formula & space group & system & functional & remark & result \\
\hline
Mn$_{2}$Ge & No. 194 & (10$\bar{1}$0) facet, 3.6-Å-thick slab & HSE06 hybrid DFT & doubtful: it includes the strain energy of another functional's geometry & surface energy per unit area 0.64 J m⁻² \\
SbAsTe3 & C2/m & S substituting for Sb, 1 in 6 & r2SCAN+D3(BJ) & - & energy of substitution 1.45 eV \\
SrSn2Te3 & P-3m1 & - & DFT-LDA & - & hole effective mass m$_{h}$* harmonically averaged over directions 0.195 m₀ \\
CoRuY$_{2}$ & No. 225 & (110) facet, 7.1-Å-thick slab & PBEsol+SOC & - & calculated bandgap energy 0.00 eV \\
PtSn$_{3}$S$_{7}$Te & No. 160 & substitutional chromium impurity at the platinum site, substitution level 1/4 & r2SCAN meta-GGA & - & a 7.588 Å; c 17.52 Å; mean distance between the dopant and its 6 nearest neighbours 2.460 Å; change in average atomic volume -0.719 % \\
Zn$_{2}$Hg$_{2}$CdSe$_{5}$ & No. 44 & (010) facet, 6.3-Å-thick slab & PET-MAD-S 1.6 (machine-learned potential) & - & surface energy per unit area 0.36 J m⁻² \\
WV$_{2}$ & No. 227 & neutral vanadium vacancy, 24-atom simulation cell, W-rich chemical potentials & MS0 & - & formation energy E$_{f}$ 2.67 eV \\
Ag$_{3}$Pt$_{5}$ & No. 8 & - & HSE06 hybrid DFT & - & D(E) averaged from about 0.4 eV below to about 0.4 eV above E$_{F}$ 0.553 states/eV per atom \\